DFT results

With rev-vdW-DF2//r2SCAN+rVV10, we obtain for the reaction Ru(EtCp)(dmpd) → Ru(dmpd)* + EtCp* (Ru(EtCp)(dmpd) = (2,4-dimethylpentadienyl)(ethylcyclopentadienyl)ruthenium) at a full inhibitor layer of trimethoxy(propyl)silane (bound by Si(nPr)(OMe)3 → SiC5H13O2* + CH3O*; 1.7 per nm²) on clean (100)-oriented TiN surface (supercell area of 1.78 nm²) (remark: not checked against measurements; a product has no bond to the surface, and might desorb; a spectator ligand has slipped on or left its metal) a reaction energy to the adsorbed products, relative to the separated reactants of 1.43 eV.
With r2SCAN+rVV10, we obtain for the etch step HF(g) → F (on 1 Hf) + H (on 1 O) (HF splitting its H-F bond, starting over Hf and O) on fluorinated monoclinic HfO2(001), with 7.6 bridging F per nm² (cell area 1.06 nm²) (remark: not checked against measurements; the surface is metastable, as it has a lower form) a product energy with respect to the separated reactants of -1.67 eV.
Calculations on the reaction Co(Me-amd)* → Co(CH3NC(CH3)NCH2)* + H* on Co/Si-terminated CoSi(100) (Me-amd: N,N'-dimethylacetamidinate) with RPBE//rev-vdW-DF2 (remark: this method puts whole depositions too far uphill) yield a reaction energy with each species adsorbed separately of 0.53 eV.
With rev-vdW-DF2//r2SCAN+rVV10, we obtain for the reaction [C5H14NSi]* + AlCl3 → Cl* + [C5H14NSi]AlCl2* at a full inhibitor layer of (dimethylamino)trimethylsilane (bound by SiMe3(NMe2) → SiC5H14N* + ½ H2; 2.0 per nm²) on bare W(110) surface (supercell area of 1.48 nm²) (remark: not checked against measurements; other bonds change too) a reaction energy to the adsorbed products, relative to the separated reactants of -1.98 eV.
Calculations on the reaction Hf(OtBu)4 → Hf(OtBu)3* + OtBu* (Hf(OtBu)4 = tetrakis(tert-butoxo)hafnium) on OH-terminated a-WO3 (4.1 OH/nm²) as a model for tungsten native oxide (supercell area of 1.46 nm²) with HSE06-D3(BJ)//r2SCAN+rVV10 (remark: not checked against measurements; one patch of a glass that a learned potential made) yield a reaction energy to the adsorbed products, relative to the separated reactants of -1.65 eV.
With rev-vdW-DF2, we obtain for the reaction N2H4* → 2 NH2* on Mo(110) precovered with 1.7 (CH3)3CN per nm² (1.75 nm² cell) (remark: not checked against measurements) a reaction energy with each species adsorbed separately of -2.76 eV.
With r2SCAN+rVV10//rev-vdW-DF2, we obtain for the dissociation of MoO(HCl)(NH)Cl2* into MoO(NH)Cl2* and HCl* on Mo/N-terminated β-Mo2N(001) (remark: this method puts whole depositions too far uphill) a reaction energy with each species adsorbed separately of -0.06 eV.
With RPBE//rev-vdW-DF2, we obtain for the F-transfer step from adsorbed CFC(O)O to the Rh(211) surface, CFC(O)O* → CC(O)O* + F* (remark: not checked against measurements) a reaction energy with each species adsorbed separately of -1.23 eV.
With HSE06-D3(BJ)//r2SCAN+rVV10, we obtain for the reaction HfCp(NMe2)3 → Hf(C5H5)(NMe2)2* + NMe2* (dissociative adsorption) on bare Si(100) with asymmetric dimers in a p(2×2) arrangement (surface supercell of 1.18 nm²) (remark: not checked against measurements) an E_rxn (product vs. separated reactants) of -3.10 eV and a reaction energy relative to the separated reactants, product at the best site found of -4.22 eV.
Calculations on the etch step Cl2(g) → Cl (held as an anion, near the surface but with no covalent bond to it) + Cl (on 3 Mo) (Cl2 breaking its Cl-Cl bond) on monolayer MoS2, with one top S in 16 missing (in-plane cell area of 1.40 nm²) with RPBE//r2SCAN+rVV10 (remark: not checked against measurements) yield an energy of reaction (infinitely separated reactants to product) of -1.24 eV.
With PBE0-D3(BJ) on r2SCAN+rVV10 geometries, we obtain for the reaction Si-H + HF → Si-F + H2 of one molecule with one Si-H bond in amorphous Si44N62H26 (a model of SiN:H at 20 at.% H concentration) (at one typical bond of length 1.47 Å, where the Si under attack is bound to H at 1.47 Å and three N at 1.74, 1.75 and 1.77 Å, and the departing H to 1 Si) (remark: the same calculation in r2SCAN+rVV10 missed its lab check on reaction energies; the glass is a bond-switching model) a reaction energy ΔE (from the isolated molecule and bare glass, byproduct released as gas, negative if favorable) of -1.26 eV.
With optB88-vdW//rev-vdW-DF2, we obtain for the reaction HN(CH3)2* → N(CH3)2* + H* on Si-terminated tetragonal MoSi2(112) precovered with 2.4 N(CH3)2 per nm² (A = 1.24 nm²) (remark: not checked against measurements) a reaction energy with each species adsorbed separately of -0.26 eV.
Calculations on AlFI* → AlI* + F* on Al/Co-terminated CoAl(110) with rev-vdW-DF2 (remark: this method puts whole depositions too far uphill; a bond is so stretched that an adsorbate may be little more than its pieces) yield a reaction energy with each species adsorbed separately of 1.36 eV.
Calculations on TaBr5(a) + Al(a) → TaBr4(a) + AlBr(a) on Al3Ta(110) (Al-terminated) with optB88-vdW//rev-vdW-DF2 (remark: this method puts whole depositions too far uphill; the surface itself rearranges) yield a reaction energy with each species adsorbed separately of -0.89 eV.
With RPBE//rev-vdW-DF2, we obtain for the reaction CH3CH2C* → CH3CHC* + H* on Sc/Si-terminated ScSi(010) (axes c < a < b) (remark: not checked against measurements; the program warned about an electronic state) a reaction energy with each species adsorbed separately of 0.02 eV.
Calculations on CHCHCHCHC_ad → CCHCHCHC_ad + H_ad on Al-terminated γ-TiAl (110) with RPBE//rev-vdW-DF2 (remark: not checked against measurements) yield a reaction energy with each species adsorbed separately of -0.41 eV.
Calculations on the elementary step CNC(CH2)NC* + * → CH2CNC* + CN* on Co(0001) with r2SCAN+rVV10//rev-vdW-DF2 (remark: not checked against measurements) yield a reaction energy with each species adsorbed separately of 0.17 eV.
Calculations on the reaction OH* + aniline → NHPh* + H2O (surface group's replacement) on hydroxylated bixbyite Y2O3(111) surface with a bridging OH density of 3.1 nm⁻² (surface supercell of 1.94 nm²) with ωB97M-V//r2SCAN+rVV10 (remark: not checked against measurements; the product isn't quite the equation's) yield a reaction energy after desorption of the gaseous product, relative to the separated reactants of 0.72 eV, an energy change from separated reactants to products still adsorbed on the surface of -0.63 eV and an E_des of the gaseous product of 1.35 eV.
With RPBE//r2SCAN+rVV10, we obtain for the etch step (*Si)2(*SiCl)GeCl + H(g) → (*Si)2GeHCl + *SiCl• (H• breaking the Ge-Si dimer bond, from the Ge side) on Si0.5Ge0.5(100)-(2×1) with one Cl per dimer atom (reactant-state bonds at one Ge centre: r(Ge–Cl) = 2.16 Å, r(Ge–Si) = 2.40/2.41/2.46 Å, cell area = 1.22 nm²) (remark: not checked against measurements; one random arrangement of the alloy) a reaction energy relative to the separated reactants, at the most favorable site found of -0.84 eV.
With optB88-vdW//rev-vdW-DF2, we obtain for the I-transfer step from adsorbed AlHI2 to the Cu(111) surface, AlHI2* → AlHI* + I* (remark: this method puts whole depositions too far uphill; an adsorbate has partly split) a reaction energy with each species adsorbed separately of 0.04 eV.
Calculations on the H-transfer step from adsorbed CCHCH2CCCH2CHC to the Ir(211) surface, CCHCH2CCCH2CHC* → CCHCH2CCCHCHC* + H* with r2SCAN+rVV10//rev-vdW-DF2 (remark: not checked against measurements) yield a reaction energy with each species adsorbed separately of -0.85 eV.
With r2SCAN+rVV10//rev-vdW-DF2, we obtain for the elementary step CH3OH* + * → CH2OH* + H* on Mo3Si(110) with Si termination (remark: not checked against measurements) a reaction energy with each species adsorbed separately of 0.34 eV.
With rev-vdW-DF2//r2SCAN+rVV10, we obtain for the ligand transfer F* + TiCl4 → Cl* + TiFCl3, which hands Cl to a top Zn atom (originally bonded to 4 F and 1 O) on fluorinated wurtzite ZnO(10-10) with 11.9 F/nm² (cell area 1.34 nm²) (remark: not checked against measurements; the surface is metastable, as it has a lower form) a ΔE_r from isolated reactants to desorbed products of -0.75 eV and a reaction energy with products still adsorbed, relative to the separated reactants of -0.31 eV.
With rev-vdW-DF2, we obtain for C2H4* dissociation to 2 CH2* on the Si termination of TaSi2(10-12) (remark: not checked against measurements; the surface itself rearranges) a reaction energy with each species adsorbed separately of -0.24 eV.